Calculated properties

| Compound | Space group | System | experimental value | Method | Remark | E_f [eV atom⁻¹] |
|---|---|---|---|---|---|---|
| AuMg4PtRh2 | R-3m | - | - | MACE-MPA-0 (machine-learned potential) | - | -0.63 |
| AtCaHO | C2/m | - | - | GGA-PBEsol | - | -1.87 |
| Mg3N2 | Ia-3 | - | formation enthalpy -461.8 kJ/mol, or -0.9572 eV/atom (298 K) | rev-vdW-DF2 | doubtful: it includes the strain energy of another functional's geometry | -0.76 |
| Co3Fe | I4/mmm | - | - | PET-OMat-S (machine-learned potential) | - | 0.01 |
| InPd2RhSn2Y3 | Amm2 | - | - | HSE06 hybrid DFT | doubtful: it includes the strain energy of another functional's geometry | -1.08 |
| F6RuTl | R-3m | - | - | optPBE-vdW | doubtful: it includes the strain energy of another functional's geometry | -1.99 |
| CuTaTi | P4/nmm | - | - | r2SCAN meta-GGA | - | -0.07 |
| AlGe2InO7 | Imma | - | - | MACE-MPA-0 (machine-learned potential) | - | -1.93 |
| Al2NbPt3 | P4/mmm | - | - | r2SCAN meta-GGA | - | -0.91 |
| AsIrTe | P213 | - | - | r2SCAN meta-GGA | - | -0.52 |
| Cl5CrFLa | I4mm | - | - | HSE06 hybrid DFT | - | -2.17 |
| CdSn2O2Br2 | C2/m | sheet, 1 layer | - | rVV10 | - | -1.22 |
| Co8NiPd2 | C2/m | - | - | HSE06 hybrid DFT | doubtful: the cell isn't fully relaxed | -0.19 |
| AsCa2NZn | P21/m | - | - | r2SCAN meta-GGA | - | -1.06 |
| PTeY2 | P63/mmc | - | - | PET-OMat-S (machine-learned potential) | - | -1.62 |
| Cu2Ga2LaMg | P-3m1 | - | - | GGA-PBEsol | - | -0.38 |